Calculated properties

Task: estimate the DFT (PBEsol) result for the (11-20) facet of VWTaC3 (P3m1) (slab thickness = 7.6 Å).
Answer: WF 4.43 eV

Q: What does r²SCAN+rVV10 give for the (001) surface of Mo2IrNiGe2 (P-4m2) (6.3 Å film)?
A: The WF is 4.25 eV.

Task: estimate the BEEF-vdW result for a slab cut parallel to the (110) plane of MgCu2In (thickness of about 11 Å, with substitution of the outermost Cu by Ag).
Answer: WF 4.40 eV

Q: What does SOGGA give for a slab cut parallel to the (101) plane of Rh5Zn (parent-cubic {331} orientation, with a thickness of about 10 Å)?
A: The WF is 4.65 eV.

Task: estimate the HISS+SOC result for the (100) facet of LaInO (P4/nmm) (slab thickness = 6.1 Å) (remark: doubtful).
Answer: WF 2.87 eV

Task: estimate the r2SCAN meta-GGA result for the (100) facet of SrIn5 (Cmmm) (slab thickness = 9.4 Å).
Answer: WF 3.71 eV

Q: What does r2SCAN meta-GGA give for the (001) facet of perovskite YRuO3 (slab thickness = 7.7 Å) (remark: doubtful: the cells may be in different spin or electronic states, so their differences needn't come from the stated change)?
A: The WF is 4.15 eV.

Task: estimate the optB88-vdW result for a freestanding sheet of VMoNbS6 (Cm) (2 layers thick) (remark: doubtful).
Answer: WF 6.08 eV

Task: estimate the HSE03 result for the (110) facet of Ir4Ni5 (I4/mmm) (slab thickness = 5.5 Å).
Answer: WF 5.14 eV

Q: What does DFT (PBEsol) give for the (010) facet of V7Ru5 (Cmmm) (slab thickness = 18.9 Å)?
A: The WF is 4.83 eV.

Task: estimate the r²SCAN+D4 result for the (100) facet of SrIn8 (I4/mmm) (slab thickness = 4.9 Å).
Answer: WF 4.20 eV

Task: estimate the r²SCAN+rVV10 result for the (100) surface of RhNiP (P4/nmm) (3.5 Å film).
Answer: WF 4.88 eV

Task: estimate the BEEF-vdW result for a slab cut parallel to the (010) plane of Sr4RhAg (around 14 Å in thickness, indices relative to the ordered structure's axes).
Answer: WF 2.79 eV

Q: What does r²SCAN+SOC give for the (100) facet of Pt2CuZn (I4/mmm) (slab thickness = 9.9 Å)?
A: The WF is 4.99 eV.

Task: estimate the DFT-LDA result for the (110) facet of LiTl (Pm-3m) (slab thickness = 21.7 Å).
Answer: WF 3.76 eV

Task: estimate the HSE06 hybrid DFT result for the (10-10) facet of Sr3RhIn3Sn2 (P-62m) (slab thickness = 20.0 Å).
Answer: WF 3.11 eV